First-principles data

| compound | space group | method | remark | result |
|---|---|---|---|---|
| Sn2O(C4O4)·H2O | C2/m, #12 | r2SCAN and r2SCAN+rVV10 | - | high-frequency relative permittivity 4.18; ionic part of the relative permittivity 10.7; RI 2.05; refractive index anisotropy (Δn) 0.336; normal-incidence reflectance below the band gap 0.118; electronic polarizability volume 21.1 Å³ per formula unit |
| Mo2InScO8 | P-3m1, #164 | HSE | - | high-frequency relative permittivity 3.43; RI 1.85; refractive index anisotropy (Δn) 0.101; normal-incidence reflectance below the band gap 0.089; electronic polarizability volume 22.8 Å³ per formula unit |
| Ti5CaBa4O15 | P4/mmm, #123 | r²SCAN | has imaginary modes | high-frequency relative permittivity 5.95; RI 2.44; refractive index anisotropy (Δn) 0.003; normal-incidence reflectance below the band gap 0.175; electronic polarizability volume 46.4 Å³ per formula unit; frequency of the highest polar LO mode 872 1/cm |
| Mg3Al14O24 | Cm | HSE | - | high-frequency relative permittivity 2.90; RI 1.70; refractive index anisotropy (Δn) 0.011; normal-incidence reflectance below the band gap 0.068; electronic polarizability volume 35.6 Å³ per formula unit |